DFT results

With r2SCAN+SOC, we obtain for MgRh6SiAs3 in P-6m2 a density of states within about 0.4 eV of the Fermi level of 0.435 states/eV per atom. With DFT (PBEsol), we obtain for a Cd substitutional on Zn (site 5 of 7) in Zn11HfMg in P-1, #2 (substituted fraction x = 1/22) a density of states within about 0.4 eV of the Fermi level of 0.236 states/eV per atom. With hybrid DFT (HSE06), we obtain for RhZnMgO4 in Imma, #74 a density of states within about 0.4 eV of the Fermi level of 0.003 states/eV per atom and a largest spin moment on one atom of 0.628 μB. Calculations on a neutral vacancy on the Mn sublattice (next to 4 Nb and 4 Ti) in Mn3NbTi2 in P4/mmm, #123 (24-atom supercell) with MVS (remark: doubtful) yield a density of states within about 0.4 eV of the Fermi level of 0.990 states/eV per atom, a spin polarisation near the Fermi level of -30.84 %, a net spin moment of the cell of 12.95 μB and a largest spin moment on one atom of 3.131 μB. Calculations on a Mg substitutional on Pt in L12 Pt3Mn (substituted fraction x = 1/24) with HSEsol yield a density of states within about 0.4 eV of the Fermi level of 0.458 states/eV per atom, a spin polarisation near the Fermi level of 6.28 % and a largest spin moment on one atom of 4.296 μB. With hybrid DFT (HSE06), we obtain for a neutral vacancy on the Sn sublattice in BiSnCoLa4 in P2_1/m, #11 (28-atom supercell) a density of states within about 0.4 eV of the Fermi level of 0.574 states/eV per atom. With WC, we obtain for Nb4AlB in P4/mcc a density of states within about 0.4 eV of the Fermi level of 0.584 states/eV per atom. Calculations on a Ni substitutional on Co (site 5 of 6) in Ag2Co3 in P3m1, #156 (x_Ni = 16.7%) with DFT (r2SCAN) (remark: doubtful: the average over energy may be far from the value at the Fermi level itself, and can even change the other way) yield a density of states within about 0.4 eV of the Fermi level of 0.683 states/eV per atom. With DFT (r2SCAN), we obtain for a Mo substitutional on Nb in Pd2Pt5Nb in I4/mmm, #139 (substituted fraction x = 1/5) a density of states within about 0.4 eV of the Fermi level of 0.892 states/eV per atom. Calculations on a neutral vacancy on the Y sublattice in Ni4YAs2 in P4_2/mnm, #136 (28-atom supercell) with DFT (PBEsol) yield a density of states within about 0.4 eV of the Fermi level of 0.788 states/eV per atom. With DFT (PBEsol), we obtain for a neutral Nb-on-Zr antisite in Nb5ZrN6 in R32, #155 (48-atom supercell) a density of states within about 0.4 eV of the Fermi level of 0.279 states/eV per atom. With DFT (PBEsol), we obtain for C substituting for N (site 2 of 4) in YSc6N7 in Immm (14.3% C) a density of states within about 0.4 eV of the Fermi level of 0.142 states/eV per atom. With DFT (PBEsol), we obtain for Eu substituting for Sr in Sr2Ir3Rh in R-3m (1 in 8) a density of states within about 0.4 eV of the Fermi level of 1.179 states/eV per atom, a spin polarisation near the Fermi level of 22.32 %, a net spin moment of the cell of 6.421 μB and a largest spin moment on one atom of 6.506 μB. Calculations on a Si substitutional on Cu in B2 CuPd in Pm-3m, #221 (x_Si = 6.25%) with DFT (r2SCAN) yield a density of states within about 0.4 eV of the Fermi level of 0.513 states/eV per atom. Calculations on BiSnIn in F-43m, #216 with rMS-RPBEl (remark: doubtful) yield a density of states within about 0.4 eV of the Fermi level of 0.299 states/eV per atom. Calculations on a Fe substitutional on Nb in TaNb2VO8 in P2/m, #10 (substituted fraction x = 1/4) with r2SCAN+rVV10 yield a density of states within about 0.4 eV of the Fermi level of 0.214 states/eV per atom, a spin polarisation near the Fermi level of 35.13 %, a net spin moment of the cell of 9.081 μB and a largest spin moment on one atom of 3.532 μB. Calculations on a neutral vacancy on the Al sublattice in AlAg2CaS4 in I-42m, #121 (32-atom supercell) with DFT (r2SCAN) yield a density of states within about 0.4 eV of the Fermi level of 0.323 states/eV per atom. Calculations on a neutral Co-on-Si antisite in GdCo2Si2 in I4/mmm (40-atom cell) with DFT (r2SCAN) yield a density of states within about 0.4 eV of the Fermi level of 0.521 states/eV per atom, a spin polarisation near the Fermi level of -5.17 %, a net spin moment of the cell of 2.03 μB and a largest spin moment on one atom of 7.160 μB. Calculations on a neutral vacancy on the Ti sublattice in GaPdCoTi in I-4m2, #119 (32-atom supercell) with hybrid DFT (HSE06) yield a density of states within about 0.4 eV of the Fermi level of 0.324 states/eV per atom. With DFT (r2SCAN), we obtain for NbZrN2 in P6_3mc, #186 a density of states within about 0.4 eV of the Fermi level of 0.388 states/eV per atom. Calculations on a neutral vacancy on the Er sublattice in Fe2ErSi2 in I4/mmm, #139 (25-atom supercell) with TM yield a density of states within about 0.4 eV of the Fermi level of 1.237 states/eV per atom, a spin polarisation near the Fermi level of -62.48 %, a net spin moment of the cell of 18.54 μB and a largest spin moment on one atom of 2.808 μB. Calculations on a neutral vacancy on the Ti sublattice in W5Ta2Ti in I4/mmm, #139 (32-atom supercell) with DFT (PBEsol) yield a density of states within about 0.4 eV of the Fermi level of 0.748 states/eV per atom. Calculations on Al substituting for Ga (11-fold site) in CaPd4Ga6 in P-6m2 (5.56% Al) with DFT (r2SCAN) yield a density of states within about 0.4 eV of the Fermi level of 0.335 states/eV per atom. Calculations on an Ir substitutional on vanadium in A15 SnV3 (substituted fraction x = 1/24) with DFT (r2SCAN) yield a density of states within about 0.4 eV of the Fermi level of 1.053 states/eV per atom. Calculations on a neutral vacancy on the Mg sublattice (next to 6 Mg, 2 Y and 4 Zn) in Zn5YMg7 in Cm, #8 (26-atom supercell) with r2SCAN+rVV10 yield a density of states within about 0.4 eV of the Fermi level of 0.366 states/eV per atom. Calculations on a Hf substitutional on Al in B2 AlRu in Pm-3m, #221 (substituted fraction x = 1/16) with vdW-DF3-opt2 yield a density of states within about 0.4 eV of the Fermi level of 0.767 states/eV per atom. With hybrid DFT (HSE06), we obtain for Al2CuNi3Hf2 in P3m1, #156 a density of states within about 0.4 eV of the Fermi level of 0.347 states/eV per atom. Calculations on GaCuAgTi in F-43m, #216 with DFT (LDA) yield a density of states within about 0.4 eV of the Fermi level of 0.603 states/eV per atom. Calculations on ZnV4C2S in P-6m2, #187 with HISS yield a density of states within about 0.4 eV of the Fermi level of 0.426 states/eV per atom. Calculations on Ga substituting for Al (5-fold site) in Ca2Pt4Al3Si in P-4m2 (1 in 12) with BEEF-vdW yield a density of states within about 0.4 eV of the Fermi level of 0.485 states/eV per atom. With DFT (r2SCAN), we obtain for a neutral Ta-on-Mo antisite (next to 4 Mo and 4 Ta) in Mo3Ta5 in Pmm2, #25 (32-atom supercell) a density of states within about 0.4 eV of the Fermi level of 0.912 states/eV per atom. Calculations on a neutral Y vacancy (14-fold site) in Y6RhIn2 in P-62m (27-atom cell) with v2-sregTM yield a density of states within about 0.4 eV of the Fermi level of 1.175 states/eV per atom.